DFT-PBEsol run on Co1 Fe14 Pd1 (I4/mmm, no. 139) finished: net magnetization = 2.28 Bohr magnetons per atom
DFT (r2SCAN) run on CdHgSSe (Ima2), +1% biaxial strain in the (001) plane finished: longest Hg bond length in the first coordination shell = 2.670 Å, out-of-plane strain ε⊥ for the (001) orientation = -1.516 %